First-principles data

Task: estimate the LDA result for a two-dimensional crystal of ordered GaTe₀.₅Se₀.₅ (P3m1, No. 156) (1 layer) (remark: doubtful).
Answer: conduction band minimum below the vacuum level 4.23 eV

Q: What does LDA give for the (112̄0) facet of ordered ZnS₀.₅Se₀.₅ (R3m, No. 160) (5.8 Å film)?
A: The conduction band minimum below the vacuum level is 3.61 eV.